crystal	space group	method	result
C4H18Cl2CuN10O2	P-1	r²SCAN+rVV10	shortest O–H bond length 0.97 angstrom; shortest N–H bond length 1.01 angstrom; shortest C–N bond length 1.30 angstrom; shortest Cu–N bond length 1.94 angstrom; shortest H–Cl bond length 2.12 angstrom
Sr2Cu4ZnGa3	P-4m2	DFT-r2SCAN	shortest Cu–Ga bond length 2.47 angstrom; shortest Cu–Zn bond length 2.51 angstrom; shortest Sr–Cu bond length 3.27 angstrom
Ti5NbSn2	I4/mmm	DFT-r2SCAN	shortest Ti–Nb bond length 2.88 angstrom; shortest Ti–Sn bond length 2.88 angstrom; minimum Ti–Ti interatomic distance 2.88 angstrom
BaPaZnP3	P2_1/m	r²SCAN+rVV10	shortest Zn–P bond length 2.38 angstrom; shortest Pa–P bond length 2.75 angstrom; shortest Ba–P bond length 3.30 angstrom
Sr2ScPt4Zn3	P-4m2	DFT-r2SCAN	shortest Pt–Zn bond length 2.55 angstrom; shortest Sc–Pt bond length 2.66 angstrom; shortest Sr–Zn bond length 3.22 angstrom
ZrTiCo2Ir2Zn2	P-4m2	DFT-r2SCAN	shortest Co–Zn bond length 2.59 angstrom; shortest Ir–Zn bond length 2.59 angstrom; shortest Ti–Co bond length 2.59 angstrom; shortest Ti–Ir bond length 2.59 angstrom; shortest Zr–Ir bond length 2.69 angstrom
Y3ScSi2	Immm	DFT-r2SCAN	shortest Sc–Si bond length 2.95 angstrom; shortest Y–Si bond length 2.98 angstrom
MnAu3Al2	Cmmm	DFT-r2SCAN	shortest Au–Al bond length 2.69 angstrom; shortest Mn–Au bond length 2.77 angstrom
Na4Fe3AlO8	P1	r²SCAN+U	shortest Al–O bond length 1.77 angstrom; shortest Fe–O bond length 1.86 angstrom; shortest Na–O bond length 2.28 angstrom
C4H5CdClN2O3	P2_1/c	r²SCAN+rVV10	shortest H–Cl bond length 2.27 angstrom; shortest Cd–N bond length 2.28 angstrom
CaAg9Bi2	R-3m	DFT-r2SCAN	minimum Ag–Ag interatomic distance 2.80 angstrom; shortest Ag–Bi bond length 3.16 angstrom; shortest Ca–Ag bond length 3.28 angstrom
Sr4BiP2	I-42d	r²SCAN+rVV10	shortest Sr–P bond length 3.05 angstrom; shortest Sr–Bi bond length 3.27 angstrom
LiEuBr4	I41/a	r²SCAN+rVV10	shortest Li–Br bond length 2.52 angstrom; shortest Eu–Br bond length 2.99 angstrom
Ag3TaI2F6	C2/m	DFT-r2SCAN	shortest Ta–F bond length 1.91 angstrom; shortest Ag–I bond length 2.70 angstrom
CaFePuO6	P-31c	r²SCAN+U	shortest Pu–O bond length 2.00 angstrom; shortest Fe–O bond length 2.03 angstrom; shortest Ca–O bond length 2.38 angstrom
Ba3MgGa3	P6_3/mmc	DFT-r2SCAN	minimum Ga–Ga interatomic distance 2.42 angstrom; shortest Ba–Ga bond length 3.32 angstrom; shortest Mg–Ga bond length 3.73 angstrom
CsRb2PdCl5	P4/mbm	r²SCAN+rVV10	shortest Pd–Cl bond length 2.31 angstrom; shortest Rb–Cl bond length 3.21 angstrom; shortest Cs–Cl bond length 3.71 angstrom
Na3La2CeTe6	C2/m	r²SCAN+rVV10	shortest Ce–Te bond length 3.20 angstrom; shortest La–Te bond length 3.22 angstrom; shortest Na–Te bond length 3.25 angstrom
Ta3CoRu2	Cmmm	DFT-r2SCAN	shortest Ta–Co bond length 2.63 angstrom; shortest Ta–Ru bond length 2.69 angstrom
BaIr3Zn2	P6/mmm	DFT-r2SCAN	shortest Ir–Zn bond length 2.59 angstrom; shortest Ba–Zn bond length 3.20 angstrom
MnAs2	Pnnm	DFT-r2SCAN	minimum As–As interatomic distance 2.42 angstrom; shortest Mn–As bond length 2.50 angstrom
Ag4USe5	I4/m	DFT-r2SCAN	shortest Ag–Se bond length 2.74 angstrom; shortest U–Se bond length 2.77 angstrom
CaCu6Al6	Immm	DFT-r2SCAN	minimum Cu–Cu interatomic distance 2.50 angstrom; shortest Cu–Al bond length 2.51 angstrom; minimum Al–Al interatomic distance 2.61 angstrom; shortest Ca–Al bond length 2.98 angstrom
HfAg3	P4/nmm	DFT-r2SCAN	minimum Ag–Ag interatomic distance 2.87 angstrom; minimum Hf–Hf interatomic distance 3.03 angstrom